r2SCAN+rVV10 gives B on the N site (next to 6 W) in MoW3N4 in #8 (site fraction 1/12) an electronic DOS in a window of about ±0.4 eV centered on the Fermi energy of 0.475 states/eV per atom. DFT-PBEsol predicts that the In2RuLi(110) surface in #225 (film 4.5 angstroms in thickness) has a calculated band gap of 0.00 eV. DFT (LDA) gives Cd2TeSe in #115 an average volume per atom of 30.1 Å³/atom. HSE03 gives the (11-20) surface of wurtzite AlN in P63mc (7.8 Å film) a calculated minimum vertical band gap of 3.671 eV. In experiments on bulk AlN (P63mc), the band gap is 6.02 eV (298 K, direct).